Computed values

When an O vacancy near the interface of HfO2/SiO2 on Si(001) (model 2) (2.4 Å into the amorphous SiO2 from interface 3, the second interface of SiO2 with HfO2, at a site bonded to 2 Si) is calculated with r²SCAN (remark: one site in one model; shallow levels aren't counted), the q for all E<sub>F</sub> within the Si band gap is 0.00 e.